Calculated properties

HfZrMoCo in P4mm was studied in MS-B86bl, where its density of states N(E) averaged over approximately E_F ± 0.2 eV equals 0.862 states/eV per atom, its Fermi-surface average of v_F equals 3.770 10⁵ m/s, its spin polarization ratio near the Fermi energy equals -3.03 % and its maximum spin magnetic moment on a single atom equals 1.136 μB.

Within DFT-r2SCAN, Cu2PdZn4 in I4/mmm is found to have an average volume per atom of 14.4 Å³ per atom.

PbNbO3 in Pm-3m (on the lattice of BaNbO3) was studied in MACE-MPA-0 (machine-learned potential), where its minimum optical phonon frequency ω_min at the Γ point (imaginary modes negative) equals -51.33 cm⁻¹.

Cd5HgSe4Te2 in P3m1 (+4.5% uniaxial strain along [11-20]) was studied in DFT-r2SCAN, where its minimum optical phonon frequency ω_min at the Γ point (imaginary modes negative) equals 16.25 cm⁻¹.

Ba4AsBiO in I4mm was studied in PET-OMAD-S (machine-learned potential), where its average volume per atom equals 34.7 Å³ per atom.

Within DFT-HSE06, Au4CuIn in P3m1 (remark: doubtful: it includes the strain energy of another functional's geometry) is found to have an E_form of 0.03 eV per atom.

LaPdGa2Al4 in P4/mmm was studied in optB86b-vdW, where its density of states N(E) averaged over approximately E_F ± 0.2 eV equals 0.245 states/eV per atom.

Within DFT-PBEsol, Zr6GaZn in P-6m2 is found to have a bulk modulus B_0 of 105 GPa.

Within HISS+SOC, BaMgOPo in P63mc (+3% biaxial strain in the (0001) plane) is found to have an average volume per atom of 29.4 Å³ per atom.

Within SevenNet-l3i5 (machine-learned potential), Ti6ZrMoC4 in R3m is found to have an average volume per atom of 13.7 Å³ per atom.

Within DFT-PBEsol, Ba2Au2AsP in Amm2 (remark: doubtful: it relaxed to a cell whose proportions differ from the given one's by over 8%) is found to have an average volume per atom of 25.7 Å³ per atom.

Sn2HfGeN4 in Cm was studied in DFT-HSE06, where its computed electronic band gap equals 1.85 eV.